Computed values

According to G0W0 from r²SCAN, D022 VAl3 has a hot-electron lifetime at 2 eV (G0W0) of 7.5 fs, a G0W0 electron inelastic mean free path at 2 eV of 3.0 nm, a G0W0 electron inelastic mean free path at 5 eV of 1.6 nm, a G0W0 hole lifetime at 2 eV of 6.9 fs and an inelastic mean free path (IMFP) of 2 eV holes from G₀W₀ of 4.2 nm.